DFT results

MoSeTe in Pmn21, ultrathin sheet, 2 layers by PBE+D3(BJ) => mean density of states in a window of roughly ±0.2 eV centred on EF 0.304 states/eV per atom
D03 Fe3Ga in Fm-3m, (110) surface, 8.0 Å film by DFT-LDA => mean density of states in a window of roughly ±0.2 eV centred on EF 0.983 states/eV per atom, spin polarization around the Fermi energy -38.86 %, max. atomic spin moment ms 2.410 Bohr magnetons
tellurium in Pm-3m, (111) surface, 14.5 Å film by r2SCAN meta-GGA (remark: doubtful) => mean density of states in a window of roughly ±0.2 eV centred on EF 0.529 states/eV per atom
Ir2AlSi2 in P-3m1 by DFT (PBEsol) => mean density of states in a window of roughly ±0.2 eV centred on EF 0.211 states/eV per atom